Computed values

## TcReZr2(110) surface [Fm-3m, cubic]
r2SCAN+rVV10 results
surface energy per unit area: 2.75 J m-2

## AuBe [Pm-3m], (221) surface
DFT (r2SCAN) results
surface energy per unit area: 1.15 J m-2

## LaMg2Ge2 [P4/mmm], (111) surface
DFT (r2SCAN) results
surface energy per unit area: 0.90 J m-2

## IrPtCl8(010) surface [C222, orthorhombic]
r2SCAN+rVV10 results
remark: may be polar
surface energy per unit area: 0.45 J m-2

## CsY2Pb2 [I4/mmm], (001) surface, another cut
DFT-PBE results
surface energy per unit area: 0.23 J m-2

## BiAuSr(10-12) surface [P63mc, hexagonal]
r2SCAN+rVV10 results
surface energy per unit area: 0.66 J m-2

## Cs4Pt8Cd3Zn [P2/m], (100) surface, another cut
DFT-PBE results
surface energy per unit area: 0.41 J m-2

## ScZr3 [Pm-3m], (111) surface
DFT-PBE results
surface energy per unit area: 1.40 J m-2

## Cu2ThP2(01-12) surface [P-3m1, trigonal]
r2SCAN+rVV10 results
surface energy per unit area: 1.01 J m-2

## YScPd2 [Fm-3m], (111) surface
DFT-PBE results
surface energy per unit area: 1.20 J m-2

## Pt3Te2(10-11) surface [R32, rhombohedral]
DFT (r2SCAN) results
surface energy per unit area: 0.61 J m-2

## half-Heusler BiCuMg(100) surface
DFT (r2SCAN) results
surface energy per unit area: 0.75 J m-2

## Sn2Hf2CaLi(001) surface [P-4m2, tetragonal]
DFT-PBE results
remark: perhaps lowered by a distortion
surface energy per unit area: 0.66 J m-2

## ZrTa4Si4 [P21], (110) surface
r2SCAN+rVV10 results
surface energy per unit area: 2.40 J m-2

## CsCl-type nickel beryllide(110) surface, no spin
DFT (r2SCAN) results
surface energy per unit area: 2.52 J m-2

## DyBeSi [P63/mmc], (10-12) surface
DFT (r2SCAN) results
surface energy per unit area: 1.56 J m-2

## Si3BC3P(10-10) surface [P3m1, trigonal]
DFT (r2SCAN) results
remark: may be polar
surface energy per unit area: 2.71 J m-2

## Ni2NaP2(101) surface [I4/mmm, tetragonal], no spin
DFT-PBE results
surface energy per unit area: 0.74 J m-2

## LaMo3B3 [Pm-3n], (221) surface
DFT (r2SCAN) results
remark: perhaps lowered by a distortion
surface energy per unit area: 1.24 J m-2

## PdYPo(110) surface [F-43m, cubic]
r2SCAN+rVV10 results
surface energy per unit area: 0.65 J m-2

## ThYN2(001) surface [I41/amd, tetragonal]
DFT (r2SCAN) results
surface energy per unit area: 1.15 J m-2

## NiKAs(001) surface [Pnma, orthorhombic]
DFT (r2SCAN) results
surface energy per unit area: 0.25 J m-2

## CsAu3Ga2Sb2 [P-4m2], (001) surface
r2SCAN+rVV10 results
surface energy per unit area: 0.36 J m-2

## Ba2SbH(110) surface [P4/nmm, tetragonal]
r2SCAN+rVV10 results
surface energy per unit area: 0.60 J m-2

## K2CoIrS4 [P2/m], (10-1) surface, no spin
r2SCAN+rVV10 results
surface energy per unit area: 0.64 J m-2

## CsY2Ga6 [P6/mmm], (0001) surface, another cut
DFT-PBE results
surface energy per unit area: 0.41 J m-2

## CuNF(11-20) surface [R-3m, rhombohedral]
r2SCAN+D4 results
remark: perhaps lowered by a distortion
surface energy per unit area: 0.23 J m-2

## SnGa2InAu2(01-12) surface [R3m, rhombohedral]
r2SCAN+rVV10 results
surface energy per unit area: 0.75 J m-2

## BaAl2 [Fd-3m], (111) surface, another cut
DFT (r2SCAN) results
surface energy per unit area: 0.62 J m-2

## NbMo2Re [Immm], (001) surface
r2SCAN+rVV10 results
surface energy per unit area: 3.25 J m-2

## barium digermanide (BaGe2) [P6/mmm, hexagonal], (111) slab
r2SCAN+rVV10 results
surface energy per unit area: 0.57 J m-2

## CdCu2Zr(100) surface [Fm-3m, cubic]
DFT-PBE results
surface energy per unit area: 1.69 J m-2